1. Al2S3 (Imm2): r2SCAN (remark: without LO-TO splitting) highest phonon wavenumber at q = 0 (without LO–TO splitting) 509 1/cm
2. tetragonal In$_2$HfZn$_3$ (P4/mmm, no. 123): r2SCAN (remark: without LO-TO splitting) highest phonon wavenumber at q = 0 (without LO–TO splitting) 140 1/cm
3. W3Cr (Pm-3n): PET-OMAD-S (machine-learned potential) (remark: without LO-TO splitting) highest phonon wavenumber at q = 0 (without LO–TO splitting) 266 1/cm
4. monoclinic Ba$_2$SrCaS$_4$ (P2/m, no. 10), +2.25% uniaxial deformation along [100]: r2SCAN (remark: without LO-TO splitting) highest phonon wavenumber at q = 0 (without LO–TO splitting) 249 1/cm
5. Hg2Zn3Se4Te (R3m): Stillinger-Weber (force field) (remark: without LO-TO splitting) highest phonon wavenumber at q = 0 (without LO–TO splitting) 317 1/cm
6. FeB-type HfSi (Pnma, no. 62), +1% biaxial strain parallel to (100): MACE-MPA-0 (machine-learned potential) (remark: without LO-TO splitting) highest phonon wavenumber at q = 0 (without LO–TO splitting) 339 1/cm
7. monoclinic Cs$_2$Al$_2$As$_2$S (C2/m, no. 12), in the Cs$_2$Al$_2$P$_2$S lattice: r2SCAN (remark: without LO-TO splitting) highest phonon wavenumber at q = 0 (without LO–TO splitting) 433 1/cm
8. cubic HfAuZnIn (F$\bar{4}$3m, no. 216): PET-OMAD-S (machine-learned potential) (remark: without LO-TO splitting) highest phonon wavenumber at q = 0 (without LO–TO splitting) 147 1/cm
9. orthorhombic Zr$_2$Co$_2$Ag (Immm, no. 71): HSEsol (remark: without LO-TO splitting) highest phonon wavenumber at q = 0 (without LO–TO splitting) 310 1/cm
10. trigonal RbAgPbF$_6$ (P312, no. 149), in the CsAgPbF$_6$ lattice: r2SCAN (remark: without LO-TO splitting) highest phonon wavenumber at q = 0 (without LO–TO splitting) 480 1/cm
11. monoclinic Ta$_2$W$_2$CN$_3$ (Pm, no. 6): MACE-MPA-0 (machine-learned potential) (remark: without LO-TO splitting) highest phonon wavenumber at q = 0 (without LO–TO splitting) 514 1/cm
12. monoclinic Cu$_2$CdSiSSe$_3$ (Cm, no. 8): PET-MAD-S 1.6+D3(BJ) (machine-learned potential) (remark: without LO-TO splitting) highest phonon wavenumber at q = 0 (without LO–TO splitting) 454 1/cm
13. monoclinic In$_3$GaAlP$_5$ (Cm, no. 8), under 6 GPa: PBEsol (remark: without LO-TO splitting) highest phonon wavenumber at q = 0 (without LO–TO splitting) 462 1/cm
14. ZnInGe (P4/nmm): r2SCAN (remark: without LO-TO splitting) highest phonon wavenumber at q = 0 (without LO–TO splitting) 162 1/cm
15. hexagonal Y$_2$Ag$_2$Te (P$\bar{6}$m2, no. 187), in the Y$_2$Cu$_2$Te lattice: MACE-MPA-0 (machine-learned potential) (remark: without LO-TO splitting) highest phonon wavenumber at q = 0 (without LO–TO splitting) 295 1/cm
16. tetragonal SnSi$_3$ (P$\bar{4}$m2, no. 115): PBEsol (remark: without LO-TO splitting) highest phonon wavenumber at q = 0 (without LO–TO splitting) 454 1/cm
17. cubic Au$_3$In (Pm$\bar{3}$m, no. 221): HISS (remark: without LO-TO splitting) highest phonon wavenumber at q = 0 (without LO–TO splitting) 135 1/cm
18. BaAlAs2O8 (P-3m1): MACE-MPA-0 (machine-learned potential) (remark: without LO-TO splitting) highest phonon wavenumber at q = 0 (without LO–TO splitting) 870 1/cm
19. L21 TiRu$_2$Al: PBEsol (remark: without LO-TO splitting) highest phonon wavenumber at q = 0 (without LO–TO splitting) 331 1/cm
20. monoclinic LaHS$_2$ (P2$_1$/m, no. 11): HSE06 (remark: without LO-TO splitting) highest phonon wavenumber at q = 0 (without LO–TO splitting) 2708 1/cm
21. cubic Cs$_2$SrOsO$_6$ (Fm$\bar{3}$m, no. 225): SevenNet-l3i5+D3(BJ) (machine-learned potential) (remark: without LO-TO splitting) highest phonon wavenumber at q = 0 (without LO–TO splitting) 752 1/cm
22. rhombohedral AcGaF$_6$ (R$\bar{3}$m, no. 166), under 8 GPa: PBEsol (remark: without LO-TO splitting) highest phonon wavenumber at q = 0 (without LO–TO splitting) 615 1/cm
23. tetragonal Be$_2$Mg$_2$SeTe$_3$ (P$\bar{4}$m2, no. 115): vdW-DF3-opt1 (remark: without LO-TO splitting) highest phonon wavenumber at q = 0 (without LO–TO splitting) 484 1/cm
24. monoclinic CsKAuP (P2$_1$/m, no. 11), under 2 GPa: r2SCAN (remark: without LO-TO splitting) highest phonon wavenumber at q = 0 (without LO–TO splitting) 325 1/cm